When NaTa3O8 (space group Ibam) is calculated with r²SCAN, the static permittivity behind the polarons is 42.4 and the mean energy of the longitudinal polar phonons is 72 meV.